* CuCrW2O8 (C2/c): r2SCAN+U E(VB) − E(VB−1) in the spin channel of the valence-band maximum 0.01 eV
* KSnMoF6 (P3): r2SCAN+U E(VB) − E(VB−1) in the spin channel of the valence-band maximum 0.19 eV
* MnSc2S4 (C2/m): r2SCAN E(VB) − E(VB−1) in the spin channel of the valence-band maximum 0.00 eV
* Li2AgRuF8 (Cmmm): r2SCAN E(VB) − E(VB−1) in the spin channel of the valence-band maximum 0.57 eV
* Li2BaNpF8 (C2): r2SCAN E(VB) − E(VB−1) in the spin channel of the valence-band maximum 0.14 eV, ΔE to VB top of opposite spin 2.62 eV
* monoclinic copper oxoselenite: r2SCAN E(VB) − E(VB−1) in the spin channel of the valence-band maximum 0.05 eV
* Rb4PtP2 (R-3m): r2SCAN+rVV10 E(VB) − E(VB−1) in the spin channel of the valence-band maximum 0.06 eV
* La3MnAlSe7 (P6_3): r2SCAN+rVV10 E(VB) − E(VB−1) in the spin channel of the valence-band maximum 0.00 eV
* scheelite-type yttrium chromate(V): r2SCAN+U E(VB) − E(VB−1) in the spin channel of the valence-band maximum 1.47 eV
* Ca6MoO8 (I4/mmm): r2SCAN+U E(VB) − E(VB−1) in the spin channel of the valence-band maximum 0.00 eV
* BaLaNiNbO6 (P1): r2SCAN+U E(VB) − E(VB−1) in the spin channel of the valence-band maximum 0.04 eV
* Rb3U2O7 (Cmcm): r2SCAN+U E(VB) − E(VB−1) in the spin channel of the valence-band maximum 0.00 eV, ΔE to VB top of opposite spin 0.86 eV
* Ba2LaCu2TaO8 (P4/mmm): r2SCAN E(VB) − E(VB−1) in the spin channel of the valence-band maximum 0.00 eV
* YBi2FeO6 (R3): r2SCAN+U E(VB) − E(VB−1) in the spin channel of the valence-band maximum 0.02 eV
* BaTc(PO4)2 (C2/m): r2SCAN E(VB) − E(VB−1) in the spin channel of the valence-band maximum 0.20 eV
* Y2MgIrO6 (P2_1/c): r2SCAN E(VB) − E(VB−1) in the spin channel of the valence-band maximum 0.00 eV